Relaxed structures from a DFT study of these cases:
- F on N's site with added H near the interface of SiO2 on the polar faces of GaN
- F on N's site near the interface of SiO2 on the polar faces of GaN

They can include metastable forms and reference structures, such as a clean host or a free molecule. Learned potentials proposed many of the starting structures, and made any amorphous part.

A periodic cell (FGa79H7N74O73Si33, charge +3), relaxed in r2SCAN:
267
Lattice="11.4786 0 0 -0.4415 11.4701 0 0.483 -0.349 25.1699" pbc="T T T"
N 8.496 7.254 0.434
N 2.326 8.845 0.406
N 5.428 8.029 0.647
N 4.607 11.113 0.571
N 9.463 4.171 0.674
N 0.143 6.479 0.686
N 1.918 0.476 0.812
N 1.05 3.472 0.836
Ga 8.019 5.423 0.794
N 3.23 5.765 0.751
N 10.736 9.578 0.792
N 7.749 10.371 0.812
N 10.353 1.189 0.854
N 7.219 1.943 0.872
N 4.142 2.735 0.954
Ga 10.296 7.75 1.218
Ga 4.082 9.357 1.199
Ga 6.769 0.103 1.342
Ga 3.738 0.876 1.315
Ga 1.882 7.09 1.273
Ga 7.207 8.569 1.3
Ga 1.058 10.101 1.286
Ga 9.022 2.418 1.398
Ga 2.785 4.018 1.442
Ga 11.186 4.755 1.367
N 6.33 4.988 1.35
Ga 4.958 6.308 1.416
Ga 0.595 1.707 1.482
Ga 5.898 3.165 1.522
Ga 9.482 10.895 1.471
N 10.296 7.803 3.209
N 4.107 9.333 3.212
N 6.768 0.096 3.302
N 3.68 0.87 3.292
N 9.006 2.42 3.337
N 11.204 4.735 3.309
N 1.9 7.064 3.259
N 7.194 8.553 3.252
N 1.043 10.079 3.257
N 0.611 1.687 3.407
N 2.776 4.007 3.364
N 4.931 6.344 3.355
N 9.439 10.849 3.4
N 5.869 3.136 3.532
Ga 6.343 5.055 3.5
N 8.149 5.522 3.715
Ga 7.284 1.825 3.932
Ga 3.996 2.644 3.931
Ga 9.483 4.182 3.937
Ga 0.135 6.543 3.913
Ga 8.564 7.371 3.909
Ga 2.366 8.831 3.931
Ga 10.777 9.557 3.939
Ga 4.557 11.085 3.948
Ga 1.922 0.368 3.96
Ga 10.333 1.156 4.026
Ga 1.025 3.478 4.009
Ga 3.211 5.799 3.99
Ga 5.425 8.088 3.964
Ga 7.659 10.318 3.967
Ga 5.858 3.211 5.811
N 1.91 0.391 5.918
N 7.228 1.893 5.887
N 4.041 2.683 5.904
N 1.022 3.474 5.942
N 9.451 4.196 5.92
Ga 8.06 5.511 5.851
N 3.238 5.78 5.935
N 0.136 6.536 5.892
N 8.537 7.365 5.912
N 5.446 8.062 5.936
N 2.368 8.844 5.899
N 10.77 9.569 5.902
N 7.646 10.339 5.931
N 4.563 11.104 5.918
N 10.305 1.168 5.975
N 6.275 4.998 6.005
Ga 8.959 2.456 6.548
Ga 11.178 4.747 6.549
Ga 1.917 7.062 6.524
Ga 9.432 10.824 6.548
Ga 6.764 0.141 6.573
Ga 3.666 0.893 6.56
Ga 0.614 1.683 6.576
Ga 2.768 4.014 6.572
Ga 5.009 6.271 6.599
Ga 10.291 7.809 6.555
Ga 7.2 8.567 6.599
Ga 4.126 9.326 6.588
Ga 1.033 10.095 6.584
H 6.07 3.654 7.786
N 6.774 0.18 8.536
N 3.662 0.931 8.511
N 0.621 1.691 8.537
N 8.922 2.471 8.481
N 2.737 4.039 8.517
N 11.157 4.744 8.5
N 1.931 7.077 8.456
N 10.275 7.813 8.516
N 9.445 10.821 8.505
N 5.005 6.313 8.597
N 7.2 8.576 8.573
N 4.141 9.346 8.562
N 1.033 10.116 8.567
N 5.892 3.316 8.731
F 8.026 5.545 8.824
Ga 10.298 1.167 9.043
Ga 4.027 2.735 9.103
Ga 0.175 6.55 9.051
Ga 7.203 1.949 9.213
Ga 1.009 3.469 9.228
Ga 9.524 4.104 9.226
Ga 3.191 5.813 9.219
Ga 2.353 8.827 9.176
Ga 10.778 9.58 9.245
Ga 7.682 10.391 9.198
Ga 4.554 11.157 9.156
Ga 1.923 0.418 9.257
Ga 8.576 7.503 9.319
Ga 5.453 8.078 9.269
Ga 6.033 5.043 9.535
N 10.238 1.21 10.916
N 0.236 6.545 10.909
N 4.01 2.785 10.981
N 7.137 1.977 11.141
N 9.367 4.228 11.105
N 3.244 5.79 11.139
N 2.388 8.823 11.119
N 7.751 10.387 11.137
N 4.544 11.182 11.126
N 0.911 3.45 11.245
N 8.526 7.294 11.223
N 1.938 0.432 11.305
N 5.486 8.082 11.282
N 10.795 9.507 11.272
N 6.208 4.991 11.42
Ga 4.131 9.384 11.55
Ga 6.806 0.172 11.746
Ga 8.932 2.424 11.736
Ga 11.137 4.873 11.672
Ga 9.545 10.931 11.724
Ga 3.754 1.068 11.786
Ga 0.438 1.585 11.76
Ga 5.724 3.11 11.844
Ga 2.735 4.021 11.838
Ga 8.041 5.479 11.84
Ga 1.909 7.031 11.831
Ga 10.382 7.618 11.758
Ga 7.267 8.651 11.941
Ga 1.102 10.059 11.944
Ga 4.886 6.33 12.084
O 10.63 6.072 13.096
O 10.97 0.36 13.209
O 4.881 2.019 13.236
H 1.692 6.936 13.335
H 2.768 3.958 13.357
O 8.932 1.993 13.482
O 6.197 11.252 13.462
O 8.208 5.282 13.605
O 7.455 8.918 13.719
O 1.434 9.754 13.676
O 4.791 6.431 13.88
Si 9.828 0.932 14.304
Si 9.622 5.58 14.305
Si 7.088 10.332 14.441
O 8.507 11.112 14.758
Si 4.954 2.41 14.852
O 6.043 3.633 14.875
O 3.558 10.622 14.903
O 10.175 4.241 14.978
O 3.082 8.069 14.979
Si 2.356 9.512 14.965
Si 3.884 6.686 15.202
O 3.496 2.885 15.338
O 2.803 5.463 15.343
O 9.619 6.831 15.319
O 10.578 1.671 15.518
O 5.443 1.173 15.748
O 0.982 3.475 15.726
O 6.098 10.206 15.723
Si 10.895 3.197 15.985
Si 2.492 3.998 15.96
O 7.335 5.857 16.029
Si 4.73 11.05 15.956
Si 6.754 4.327 16.171
O 1.503 9.668 16.307
Si 8.486 6.95 16.459
O 4.729 6.8 16.611
O 7.891 3.315 16.704
O 8.143 8.523 16.661
O 10.445 9.882 16.821
O 5.593 4.445 17.3
O 4.189 10.763 17.445
O 10.326 3.354 17.507
O 2.66 4.074 17.538
Si 0.432 9.596 17.486
Si 8.977 9.661 17.479
O 8.049 10.973 17.671
Si 5.232 5.92 17.899
O 9.078 6.464 17.883
Si 8.788 3.197 18.06
O 0.475 8.137 18.215
O 0.818 10.754 18.563
O 6.567 6.416 18.717
O 8.521 1.812 18.829
Si 2.713 4.852 18.933
Si 4.808 -0.183 18.963
Si 7.939 0.313 18.979
O 4.045 5.78 18.982
O 9.355 9.211 18.998
O 6.343 0.296 19.123
O 8.315 4.346 19.116
Si 8.099 5.954 19.069
O 3.887 1.145 19.176
O 1.419 5.793 19.153
Si 0.949 7.296 19.517
O 2.814 3.645 19.986
O 3.964 10.053 19.959
Si 1.118 -0.166 20.079
Si 3.023 2.067 20.199
O 2.213 8.056 20.176
O 1.549 1.384 20.251
O 8.07 11.065 20.327
Si 9.368 10.108 20.354
O 8.559 6.591 20.476
O 10.627 11.101 20.542
O 11.2 7.144 20.591
Si 2.824 9.367 20.893
O 1.642 10.463 21.072
Si 9.751 7.369 21.244
O 9.421 8.938 21.458
O 3.88 2.088 21.576
O 5.245 -0.145 22.276
O 3.228 8.869 22.41
Si 4.784 1.334 22.631
O 9.671 6.761 22.789
O 6.151 2.104 23.11
Ga 6.646 3.774 23.448
O 5.717 8.903 23.357
O 9.82 2.201 23.545
O 11.051 4.618 23.473
O 1.13 7.624 23.5
O 2.387 4.961 23.59
O 7.042 6.533 23.638
O 1.178 1.205 23.69
O 4.366 6.782 23.719
Si 2.293 8.694 23.728
Ga 5.587 10.634 23.734
O 7.748 -0.218 23.808
O 5.009 4.301 23.841
O 8.268 8.7 23.766
O 1.68 10.203 23.849
O 9.909 10.661 23.771
O 3.764 1.048 23.923
O 8.316 4.307 23.904
Ga 0.822 5.87 23.893
Si 8.561 7.15 23.874
Ga 10.923 0.869 24.041
Si 9.889 3.705 24.034
Si 5.772 7.512 24.045
Si 2.362 0.284 24.22
Si 3.821 5.323 24.151
Si 8.442 10.218 24.21
H 11.163 9.35 24.945
H 7.68 1.531 25.016
H 1.555 3.072 24.982
H 4.643 2.435 25.106

A periodic cell (FGa79H7N74O73Si33, charge +2, net moment 1 μB), relaxed in r2SCAN:
267
Lattice="11.4786 0 0 -0.4415 11.4701 0 0.483 -0.349 25.1699" pbc="T T T"
N 2.309 8.833 0.421
N 8.47 7.186 0.491
N 4.6 11.086 0.57
N 9.399 4.165 0.676
N 3.23 5.727 0.689
N 0.129 6.468 0.682
N 5.419 8.002 0.655
N 1.889 0.441 0.832
N 1.021 3.446 0.807
N 6.256 4.861 0.765
N 10.717 9.544 0.807
N 7.739 10.333 0.831
N 10.333 1.158 0.868
N 7.192 1.912 0.911
N 4.129 2.708 0.985
Ga 8.036 5.419 1.216
Ga 1.885 7.052 1.233
Ga 10.265 7.718 1.217
Ga 4.077 9.328 1.187
Ga 6.762 0.076 1.33
Ga 3.723 0.851 1.287
Ga 11.145 4.727 1.31
Ga 4.997 6.204 1.331
Ga 7.206 8.53 1.293
Ga 1.034 10.07 1.292
Ga 9.001 2.402 1.363
Ga 2.763 3.993 1.382
Ga 0.572 1.687 1.469
Ga 5.891 3.176 1.55
Ga 9.468 10.869 1.471
N 8.092 5.484 3.221
N 1.907 7.032 3.234
N 10.266 7.761 3.221
N 4.097 9.299 3.207
N 6.756 0.067 3.305
N 3.674 0.846 3.289
N 8.988 2.403 3.325
N 2.754 3.981 3.327
N 11.171 4.715 3.275
N 4.981 6.26 3.285
N 7.193 8.51 3.261
N 1.024 10.047 3.266
N 0.598 1.663 3.399
N 9.426 10.822 3.405
N 5.874 3.169 3.536
Ga 1.909 0.345 3.939
Ga 7.273 1.805 3.902
Ga 3.989 2.632 3.896
Ga 9.41 4.205 3.872
Ga 6.344 5.062 3.885
Ga 3.218 5.763 3.928
Ga 0.13 6.51 3.873
Ga 8.529 7.257 3.894
Ga 5.417 8.046 3.91
Ga 2.353 8.8 3.911
Ga 10.751 9.519 3.929
Ga 4.547 11.055 3.933
Ga 10.314 1.141 3.998
Ga 0.997 3.462 3.968
Ga 7.649 10.279 3.951
Ga 5.853 3.151 5.842
N 9.436 4.173 5.814
N 1.901 0.363 5.905
N 7.22 1.857 5.875
N 4.037 2.661 5.89
N 1.018 3.447 5.91
N 6.331 4.995 5.894
N 3.248 5.751 5.892
N 0.133 6.51 5.865
N 8.514 7.259 5.876
N 5.434 8.023 5.905
N 2.359 8.816 5.885
N 10.752 9.535 5.897
N 7.638 10.297 5.923
N 4.553 11.075 5.91
N 10.299 1.136 5.956
Ga 3.653 0.864 6.541
Ga 0.605 1.658 6.547
Ga 8.962 2.428 6.498
Ga 2.756 3.992 6.543
Ga 11.171 4.718 6.493
Ga 8.147 5.444 6.47
Ga 1.911 7.031 6.49
Ga 10.272 7.773 6.524
Ga 9.421 10.797 6.534
Ga 6.756 0.101 6.558
Ga 4.998 6.25 6.581
Ga 7.196 8.52 6.564
Ga 4.117 9.296 6.565
Ga 1.019 10.066 6.562
H 6.04 3.671 7.795
N 8.909 2.449 8.438
N 1.905 7.061 8.427
N 6.755 0.172 8.523
N 3.647 0.913 8.498
N 0.608 1.672 8.513
N 2.721 4.02 8.494
N 11.156 4.722 8.452
N 10.242 7.801 8.499
N 4.127 9.327 8.547
N 1.018 10.099 8.548
N 9.43 10.806 8.495
N 4.962 6.287 8.572
N 7.179 8.575 8.551
N 5.862 3.313 8.729
Ga 10.282 1.158 9.015
Ga 0.145 6.532 9.014
Ga 4 2.715 9.092
Ga 9.464 4.14 9.123
F 7.769 5.676 9.115
Ga 4.54 11.14 9.141
Ga 1.905 0.401 9.235
Ga 7.19 1.944 9.188
Ga 0.985 3.451 9.197
Ga 3.154 5.798 9.195
Ga 5.439 8.056 9.246
Ga 2.334 8.808 9.15
Ga 10.764 9.565 9.226
Ga 7.662 10.384 9.181
Ga 8.548 7.524 9.345
Ga 5.955 5.034 9.585
N 10.221 1.204 10.889
N 0.215 6.539 10.876
N 3.995 2.774 10.974
N 9.339 4.237 11.038
N 7.119 1.977 11.121
N 3.225 5.78 11.123
N 2.369 8.814 11.095
N 7.733 10.383 11.128
N 4.531 11.17 11.12
N 0.891 3.443 11.217
N 1.923 0.425 11.283
N 8.518 7.318 11.258
N 5.473 8.066 11.27
N 10.789 9.505 11.265
N 6.167 4.977 11.465
Ga 4.114 9.367 11.522
Ga 11.104 4.863 11.622
Ga 6.794 0.172 11.735
Ga 0.421 1.58 11.734
Ga 8.921 2.436 11.691
Ga 9.533 10.929 11.702
Ga 3.736 1.057 11.771
Ga 2.711 4.011 11.822
Ga 8.021 5.478 11.822
Ga 1.885 7.022 11.803
Ga 10.375 7.615 11.752
Ga 5.707 3.101 11.856
Ga 1.097 10.057 11.935
Ga 7.248 8.657 11.956
Ga 4.858 6.323 12.098
O 10.633 6.056 13.072
O 10.969 0.372 13.185
O 4.865 2.037 13.248
H 2.735 3.96 13.345
H 1.677 6.963 13.312
O 8.956 2.034 13.448
O 6.638 -0.159 13.466
O 8.216 5.269 13.587
O 7.407 8.957 13.733
O 1.489 9.807 13.668
O 4.771 6.45 13.891
Si 9.835 0.964 14.278
Si 9.625 5.585 14.288
Si 7.075 10.383 14.449
O 8.509 11.15 14.739
Si 4.957 2.444 14.861
O 6.055 3.658 14.876
O 10.184 4.265 14.99
O 3.084 8.098 14.993
Si 2.375 9.55 14.983
O 3.574 10.658 14.96
Si 3.882 6.715 15.223
O 9.619 6.854 15.285
O 3.504 2.933 15.351
O 2.798 5.499 15.381
O 10.592 1.697 15.492
O 0.994 3.499 15.746
O 5.445 1.222 15.776
O 6.111 10.272 15.752
Si 10.906 3.216 15.986
Si 2.498 4.03 15.996
O 7.355 5.881 16.021
Si 4.738 11.103 16.012
Si 6.772 4.352 16.172
O 1.512 9.7 16.319
Si 8.51 6.971 16.453
O 4.747 6.834 16.618
O 7.904 3.337 16.709
O 8.183 8.548 16.672
O 10.482 9.909 16.864
O 5.609 4.477 17.297
O 10.342 3.363 17.507
Si 0.473 9.647 17.531
Si 9.012 9.676 17.513
O 4.202 10.836 17.507
O 2.667 4.094 17.574
O 8.09 10.991 17.697
Si 5.259 5.951 17.907
O 9.109 6.477 17.87
Si 8.804 3.221 18.068
O 0.535 8.198 18.28
O 0.867 10.83 18.58
O 6.602 6.449 18.707
O 8.552 1.836 18.836
Si 4.855 -0.144 19.041
Si 7.989 0.334 19.009
Si 2.745 4.873 18.972
O 4.073 5.809 18.987
O 9.385 9.224 19.03
O 8.342 4.377 19.112
Si 8.133 5.985 19.075
O 6.398 0.304 19.154
O 1.454 5.824 19.187
O 3.965 1.187 19.312
Si 0.992 7.327 19.574
O 2.865 3.679 20.033
O 4.017 10.072 20.013
Si 1.171 -0.119 20.115
O 2.269 8.063 20.235
O 1.624 1.417 20.348
Si 3.101 2.117 20.334
Si 9.415 10.124 20.388
O 8.127 11.093 20.354
O 8.601 6.637 20.466
O 11.234 7.171 20.632
O 10.675 11.122 20.556
Si 2.866 9.39 20.937
O 1.673 10.473 21.087
Si 9.778 7.382 21.289
O 9.458 8.959 21.496
O 3.949 2.201 21.712
O 5.375 0.045 22.302
O 3.262 8.941 22.462
Si 4.842 1.464 22.811
O 9.692 6.745 22.812
O 5.756 8.931 23.354
O 4.943 4.455 23.496
O 11.082 4.554 23.513
O 2.34 5.012 23.536
O 1.139 7.622 23.48
O 6.05 2.213 23.614
O 9.777 2.193 23.615
O 8.378 4.399 23.639
O 6.987 6.525 23.638
O 1.142 1.173 23.703
Ga 5.615 10.666 23.722
O 7.797 -0.266 23.818
O 4.285 6.896 23.772
O 8.311 8.605 23.831
Si 2.297 8.682 23.752
O 9.926 10.615 23.803
Ga 0.773 5.875 23.875
Si 8.543 7.021 23.913
O 1.623 10.167 23.875
Ga 10.876 0.856 24.049
O 3.727 0.979 23.966
Si 9.81 3.738 24.016
Ga 6.619 3.982 23.951
Si 5.751 7.536 24.044
Si 3.788 5.367 24.053
Si 2.318 0.246 24.235
Si 8.459 10.141 24.223
H 1.509 3.032 24.953
H 11.147 9.322 24.96
H 7.599 1.555 25.054
H 4.748 2.393 25.141

A periodic cell (FGa79H7N74O73Si33, charge +2, net moment 1 μB), relaxed in r2SCAN:
267
Lattice="11.4786 0 0 -0.4415 11.4701 0 0.483 -0.349 25.1699" pbc="T T T"
N 2.333 8.84 0.406
N 8.503 7.214 0.514
N 4.619 11.117 0.585
N 9.425 4.188 0.694
N 3.272 5.725 0.711
N 0.167 6.471 0.682
N 5.434 8.024 0.663
N 1.909 0.446 0.832
N 7.22 1.94 0.85
N 1.055 3.451 0.828
N 6.313 4.95 0.774
N 10.736 9.559 0.817
N 7.744 10.366 0.834
N 10.342 1.173 0.88
N 4.143 2.719 0.9
Ga 10.312 7.732 1.236
Ga 4.09 9.357 1.212
Ga 3.737 0.884 1.331
Ga 11.184 4.733 1.338
Ga 8.094 5.453 1.308
Ga 1.915 7.059 1.252
Ga 7.224 8.567 1.315
Ga 1.054 10.076 1.318
Ga 6.783 0.129 1.374
Ga 9.008 2.418 1.402
Ga 2.8 3.982 1.432
Ga 5.019 6.241 1.401
Ga 0.586 1.693 1.487
Ga 5.91 3.204 1.461
Ga 9.482 10.882 1.49
N 1.93 7.045 3.236
N 10.297 7.774 3.221
N 4.117 9.321 3.208
N 6.775 0.131 3.33
N 3.707 0.898 3.31
N 8.979 2.411 3.348
N 11.21 4.72 3.286
N 8.106 5.496 3.28
N 5.009 6.269 3.321
N 7.207 8.547 3.262
N 1.052 10.066 3.276
N 0.612 1.671 3.405
N 5.897 3.198 3.385
N 2.811 3.973 3.357
N 9.445 10.833 3.411
Ga 9.454 4.196 3.887
Ga 6.325 4.992 3.945
Ga 0.153 6.518 3.898
Ga 8.549 7.301 3.89
Ga 5.438 8.063 3.932
Ga 2.376 8.813 3.93
Ga 10.776 9.536 3.948
Ga 1.943 0.375 3.959
Ga 10.321 1.156 4.013
Ga 7.214 1.91 3.991
Ga 4.126 2.678 3.997
Ga 1.046 3.461 3.986
Ga 3.236 5.769 3.952
Ga 7.658 10.327 3.967
Ga 4.568 11.086 3.952
N 9.461 4.185 5.821
N 1.928 0.376 5.913
N 7.197 1.928 5.935
N 1.047 3.447 5.915
N 6.337 5.01 5.918
N 3.253 5.76 5.895
N 0.143 6.515 5.875
N 8.534 7.305 5.858
N 5.446 8.051 5.9
N 2.373 8.823 5.89
N 10.771 9.542 5.904
N 7.653 10.326 5.923
N 4.57 11.091 5.915
N 10.319 1.146 5.96
N 4.129 2.699 5.952
Ga 8.144 5.485 6.229
Ga 8.973 2.428 6.511
Ga 11.205 4.715 6.517
Ga 1.924 7.037 6.51
Ga 9.438 10.807 6.545
Ga 6.774 0.137 6.569
Ga 3.681 0.896 6.558
Ga 0.627 1.662 6.564
Ga 5.898 3.231 6.583
Ga 2.79 3.987 6.561
Ga 5 6.279 6.585
Ga 10.289 7.783 6.553
Ga 7.202 8.552 6.57
Ga 4.13 9.317 6.577
Ga 1.04 10.077 6.577
F 8.644 5.388 8.08
N 8.946 2.426 8.445
N 1.901 7.055 8.435
N 6.772 0.169 8.528
N 3.666 0.911 8.508
N 0.629 1.656 8.523
N 5.896 3.301 8.54
N 2.762 4.003 8.502
N 11.239 4.685 8.467
N 4.926 6.294 8.541
N 10.219 7.773 8.518
N 7.183 8.577 8.536
N 4.132 9.325 8.547
N 9.443 10.79 8.496
N 1.02 10.086 8.554
Ga 10.301 1.132 9.022
Ga 0.147 6.517 9.026
Ga 4.083 2.725 9.092
Ga 4.557 11.136 9.14
Ga 1.928 0.389 9.24
Ga 7.179 1.973 9.166
Ga 1.05 3.429 9.209
Ga 9.592 4.049 9.163
Ga 3.167 5.785 9.194
Ga 5.445 8.033 9.229
Ga 2.342 8.797 9.152
Ga 10.758 9.532 9.229
Ga 7.672 10.372 9.179
Ga 8.482 7.416 9.337
Ga 6.069 5.023 9.438
H 7.348 6.052 9.463
N 10.227 1.194 10.896
N 0.217 6.528 10.887
N 3.99 2.753 10.971
N 9.338 4.233 11.034
N 7.12 1.968 11.107
N 3.214 5.769 11.118
N 2.377 8.8 11.096
N 7.739 10.371 11.126
N 4.537 11.153 11.118
N 0.896 3.427 11.227
N 5.483 8.046 11.249
N 1.928 0.408 11.288
N 8.53 7.3 11.277
N 10.793 9.493 11.26
N 6.15 4.93 11.407
Ga 4.128 9.345 11.506
Ga 11.112 4.853 11.636
Ga 6.798 0.163 11.718
Ga 0.428 1.567 11.735
Ga 8.913 2.422 11.687
Ga 10.374 7.605 11.746
Ga 9.537 10.913 11.7
Ga 3.741 1.04 11.765
Ga 5.701 3.092 11.828
Ga 2.721 3.998 11.819
Ga 7.983 5.463 11.797
Ga 1.891 7.009 11.807
Ga 7.252 8.639 11.94
Ga 1.099 10.039 11.922
Ga 4.871 6.285 12.046
O 10.637 6.025 13.086
O 10.962 0.346 13.193
O 4.853 2.016 13.243
H 2.75 3.946 13.342
H 1.675 6.951 13.314
O 8.959 2.023 13.446
O 6.643 -0.149 13.456
O 8.199 5.245 13.566
O 7.398 8.951 13.719
O 1.453 9.761 13.66
O 4.775 6.445 13.85
Si 9.827 0.945 14.275
Si 9.601 5.562 14.275
Si 7.066 10.375 14.429
O 8.494 11.139 14.752
Si 4.935 2.416 14.85
O 6.034 3.629 14.887
O 3.539 10.64 14.939
O 10.141 4.248 15.006
O 3.091 8.082 14.994
Si 2.352 9.517 14.961
Si 3.892 6.694 15.184
O 2.801 5.481 15.338
O 9.589 6.833 15.276
O 3.486 2.906 15.359
O 10.582 1.677 15.495
O 0.973 3.495 15.72
O 6.087 10.245 15.724
O 5.414 1.193 15.775
Si 10.889 3.2 15.977
Si 2.48 4.024 15.96
O 7.341 5.837 16.031
Si 4.715 11.07 15.979
Si 6.755 4.31 16.18
O 1.476 9.663 16.294
Si 8.486 6.94 16.446
O 4.751 6.794 16.591
O 7.888 3.295 16.716
O 8.131 8.511 16.665
O 10.428 9.871 16.845
O 5.601 4.442 17.318
O 10.336 3.341 17.507
O 2.625 4.124 17.543
Si 0.425 9.6 17.488
Si 8.957 9.647 17.493
O 4.186 10.777 17.48
O 8.035 10.964 17.685
Si 5.254 5.93 17.891
O 9.094 6.466 17.872
Si 8.8 3.196 18.064
O 0.492 8.155 18.242
O 0.818 10.765 18.556
O 6.59 6.425 18.713
O 8.55 1.81 18.837
Si 2.724 4.891 18.94
Si 4.812 -0.136 18.986
Si 7.941 0.325 18.986
O 4.059 5.813 18.971
O 9.326 9.196 19.015
O 6.345 0.345 19.124
O 8.336 4.353 19.109
Si 8.123 5.96 19.072
O 3.885 1.187 19.196
O 1.444 5.838 19.212
Si 0.963 7.339 19.561
O 2.832 3.677 19.989
O 3.981 10.133 20.033
Si 1.092 -0.136 20.061
O 1.496 1.427 20.184
Si 2.978 2.094 20.193
O 2.219 8.12 20.222
O 8.052 11.066 20.337
Si 9.342 10.102 20.365
O 8.591 6.593 20.482
O 10.61 11.09 20.529
O 11.211 7.201 20.626
Si 2.816 9.439 20.931
O 1.637 10.543 21.08
Si 9.755 7.383 21.281
O 9.382 8.948 21.487
O 3.741 2.056 21.623
O 5.511 0.078 22.282
O 3.234 9.001 22.463
Si 4.686 1.382 22.681
O 9.723 6.784 22.827
O 5.897 2.277 23.36
O 1.195 7.568 23.45
O 5.709 8.937 23.364
O 11.154 4.527 23.517
O 9.775 2.208 23.637
O 5.01 4.33 23.572
O 8.492 4.472 23.582
O 2.403 4.937 23.556
O 1.132 1.172 23.713
O 7.016 6.505 23.669
O 4.377 6.792 23.724
O 7.795 -0.259 23.795
O 8.258 8.61 23.848
Si 2.279 8.689 23.756
O 9.919 10.616 23.8
Ga 5.613 10.674 23.784
O 3.711 0.845 23.888
Ga 0.842 5.839 23.894
O 1.529 10.135 23.889
Si 9.87 3.749 24.042
Ga 6.756 4.47 24.003
Si 8.606 7.049 23.95
Ga 10.865 0.861 24.073
Si 3.833 5.303 24.1
Si 5.759 7.555 24.074
Si 2.273 0.207 24.247
Si 8.455 10.155 24.233
H 7.715 1.548 24.995
H 1.551 3.044 24.974
H 11.17 9.343 24.972
H 4.686 2.403 25.055
